Computed values

At the DFT (r2SCAN) level, substitutional Zn on the Cu site in Zr₂CuTe₄ (zirconium copper telluride) (I4₁/amd) (1/4 substitution) shows a density of electronic states g(E) within roughly 0.4 eV on either side of the Fermi level of 0.471 states/eV per atom.
According to DFT (r2SCAN), Mn substituting for Ni in WNiAl2 (Fm-3m) (25% Mn) has a density of electronic states g(E) within roughly 0.4 eV on either side of the Fermi level of 0.597 states/eV per atom, a near-EF spin polarization of -22.67 % and a largest atomic spin magnetic moment of 3.031 μ_B.